We ran r2SCAN on orthorhombic Sc6Pd5 in No. 65 and found that its small-sphere absorption in water over the 400–700 nm range is 30 μm²/μm³ and its small-sphere absorption in water over the 700–1350 nm range is 5.8 μm²/μm³. We ran HSE06 on cubic Fr2TcBr6 in No. 225 and found that its theoretical band-gap energy is 2.80 eV. We ran r2SCAN on tetragonal YPd8Cu4 in No. 139 and found that its mean net atomic charge of Y from Bader analysis is 1.88 e, its mean net atomic charge of Pd from Bader analysis is -0.31 e and its mean net atomic charge of Cu from Bader analysis is 0.15 e. When monoclinic La3CoGa in No. 12 is calculated with r2SCAN, the occupation n_5d per La atom is 2.3, the occupied La 5d band centre relative to E_F is -1.55 eV, the occupation n_4f per La atom is 0.2, the occupied La 4f band centre relative to E_F is -1.25 eV, the occupation n_3d per Co atom is 7.9 and the occupied Co 3d band centre relative to E_F is -1.77 eV. When monoclinic K2Zn2CrSe4 in No. 12 is calculated with r²SCAN+rVV10, the enthalpy of formation is -1.03 eV per atom. When hexagonal TlScSe2 in No. 194 is calculated with r²SCAN+rVV10, the hole effective mass in the ab plane is 0.54 m_0 and the hole effective mass along [001] is 0.14 m_0. When monoclinic Cu(CO)(HSO4) in No. 14 is calculated with r²SCAN+rVV10, the occupation n_3p per S atom is 1.3, the centroid of the occupied S 3p PDOS (E_VBM = 0) is -7.80 eV, the occupation n_2p per O atom is 4.8 and the centroid of the occupied O 2p PDOS (E_VBM = 0) is -4.96 eV. We ran r2SCAN on tetragonal Ac3I2O10 in No. 139 and found that its mean net atomic charge of Ac from Bader analysis is 2.37 e, its mean net atomic charge of I from Bader analysis is 2.78 e and its mean net atomic charge of O from Bader analysis is -1.27 e. When SrGeWO6 in P312 is calculated with r²SCAN shifted to the HSE06 gap, the n_∞ is 1.98, the ε_∞ is 3.91, the RI at 589 nm is 2.03, the long-wavelength refractive-index anisotropy is 0.102, the optical anisotropy Δn (589 nm) is 0.113 and the ν_d is 27. We ran r2SCAN on hexagonal LaPdHg in No. 189 and found that its real part ε_1 of the complex permittivity for 633 nm light is -5.8 and its imaginary part of the dielectric constant at a wavelength of 633 nm is 16. When orthorhombic Ni5Ru in No. 65 is calculated with r2SCAN, the interband part of Im ε(ω) at a photon energy of 3 eV is 15 and the interband part of Im ε(ω) at a photon energy of 5 eV is 4.7. We ran HSE06 on Cu3GeO2(PO4)2 in P21/m and found that its maximum absolute local magnetic moment on Cu (atomic-sphere integration) is 0.79 Bohr magnetons.